rVV10 gives C₄H₁₀N₄O₂ (P2₁/c) (remark: doubtful) a hole mass (harmonic mean over directions) of 4.647 m_e.
DFT-PBEsol gives MgIn₂ (I4/mmm) (+3% uniaxial deformation along [110]) a lowest optical phonon at the zone centre (negative if imaginary) of 41.73 cm⁻¹.